Simulation summary

Al8AsP3Sb4 (R3m), +3% uniaxial strain along [11-20], other dimensions held; HSE06@PBE; calculated minimum direct band gap: 0.822 eV
MoW₃SSe₇ (P3m1); r2SCAN+rVV10; calculated minimum direct band gap: 1.283 eV
VZrTi2N4 (C2/m); SevenNet-l3i5 (machine-learned potential) (remark: without LO-TO splitting); highest Γ-point phonon frequency: 636 cm^-1
HfZr3O8 (Pmm2), +2.4% biaxial strain in the (100) plane, other dimensions held; DFT (r2SCAN); strain energy Es: 14.14 meV per atom; mean biaxial stress (tension positive): 8.280 GPa
K₂SbNbO₆ (Pmm2), -3% (100) biaxial strain; RPBE (remark: doubtful); directionally averaged hole effective mass (harmonic mean): 1.191 mₑ
zirconium silicate (I4̄m2); DFT-PBEsol; cell parameter a: 3.717 angstrom; lattice parameter c: 9.886 angstrom; theoretical density: 4.457 g/cm^3; nearest-neighbor distance averaged over all atoms: 1.836 angstrom [measured: ZrSiO4 (phase not stated): density 4.6 g/cm³ (293 K)]
BiHg₂Br (P3m1); DFT-PBE; volume: 34.6 Å3/atom
Ni₄PtCo₅ (P3m1); PET-OMat-S (machine-learned potential); elastic tensor component C44: 70.70 GPa; Poisson's ratio from the Hill-averaged bulk and shear moduli: 0.298; polycrystalline P-wave velocity: 5.492 km s⁻¹; transverse sound velocity vt of the polycrystalline aggregate: 2.947 km s⁻¹; Debye temperature (elastic): 434.1 K
Al2Se2Te (R-3m); PBE+D3; elastic tensor component C33: 40.29 GPa; elastic tensor component C44: 11.37 GPa; Poisson's ratio from the Hill-averaged bulk and shear moduli: 0.256
AlRuCe₂O₆ (P4/mmm); DFT-PBEsol; magnetic moment per atom: 0.13 μB per atom
Cs2LiAgCl4 (P4mm); DFT-PBEsol; directionally averaged hole effective mass (harmonic mean): 1.624 mₑ
Cd₃Mg₂Te₅ (R3m); DFT-PBEsol; volume: 33.9 Å3/atom